Simulation summary

Ge2Si3 [C2/m] / GFN1-xTB (tight binding) (remark: doubtful) / me* 0.28 m_0
MgAgHBr₂ [Pmmm] / PBE / me* 0.33 m_0
Al₂Ga₂PAs₃ [Cm], +2% uniaxial deformation along [100], cell otherwise fixed / r2SCAN / me* 0.11 m_0
AlGaCu₂O₄ [P3̄m1] / revTPSS / me* 0.54 m_0
SnSi5C6 [P3m1], at 3 GPa / GFN1-xTB (tight binding) / me* 0.74 m_0
demicheleite-(I) (bismuth sulfoiodide) [Pnma], uniaxially strained by -1.5% along [100] / LDA / me* 0.26 m_0
Y₂Ba₃O₅F₂ [I4/mmm], same cell size and shape as Ba₃In₂O₅F₂ / LDA / me* 0.65 m_0
La₄N₃F₃ [P2/m], under biaxial strain of -1.5% in the (001) plane / PBE / me* 0.64 m_0
NbNaSe₂ [P6₃/mmc] / PBEsol / me* 0.49 m_0
Li₄AsH [I4₁/a], -2.25% uniaxial deformation along [001], cell otherwise fixed / revPBE / me* 0.33 m_0
In₄TeSe₂S [P3m1] / PBE+D3(BJ) (remark: doubtful: the gap is so narrow that the bands may be inverted) / me* 0.06 m_0
Ge3N2O3 [Cmc21] / WC / me* 0.17 m_0
Sn₂RbAs₃O₁₂ [R3̄] / PBEsol / me* 0.42 m_0
AlGaO₃ [Cm], biaxially strained by -4.5% in the (001) plane, cell otherwise fixed / PBEsol / me* 0.34 m_0
YGaBN₃ [P3m1] / PBE / me* 0.23 m_0
CHfSiO₆ [P1], under biaxial strain of +2% in the (100) plane / SCAN / me* 1.98 m_0
defect chalcopyrite zinc indium telluride, external pressure of 6 GPa / PBE+D3(BJ) (remark: doubtful) / me* 0.22 m_0
In₃Ru [P4₂/mnm] / PBE (remark: doubtful: the gap is so narrow that the bands may be inverted) / me* 0.72 m_0
Y₂NBr₃ [Ibam], external pressure of 1.5 GPa / PBEsol / me* 0.96 m_0
AlGa₃As₄ [Cm] / PBEsol / me* 0.05 m_0
Li₄Cl₃Br [C2/m], under biaxial strain of -2.4% in the (010) plane / r2SCAN / me* 0.44 m_0
CsTlF3 [Fm-3m] / r2SCAN / me* 0.65 m_0
elpasolite LuNaCs₂Cl₆ [Fm3̄m] / PBEsol / me* 1.15 m_0
MoW₃Se₆Te₂ [Pmm2] / PBEsol (remark: doubtful: the k-points may have missed a band edge, or a crossing of bands) / me* 0.62 m_0
Sn₃GeSi₂N₈ [Pm] / PBE / me* 0.23 m_0
GaScO₃ [R3c], same cell size and shape as ScAlO₃ / PBE (remark: doubtful) / me* 0.57 m_0
ZrY₂O₅ [C2/c] / SCAN / me* 2.33 m_0
Ti₂SnBa₃O₉ [P4/mmm] / PBEsol+U / me* 0.68 m_0
AlInN₂ [P3m1], uniaxially strained by +3% along [0001] / r2SCAN / me* 0.15 m_0
AlGaPSb [Pmm2] / PBEsol (remark: doubtful: the gap is so narrow that the bands may be inverted) / me* 0.15 m_0
alpha-silicon nitride, under biaxial strain of -0.75% in the (0001) plane / GFN1-xTB (tight binding) / me* 0.92 m_0 [experiment: Si3N4 (amorphous): electron mass = 0.5 m_e (film, approximate value)]
SnNa₂Br₃I₃ [Fmm2] / r2SCAN / me* 0.47 m_0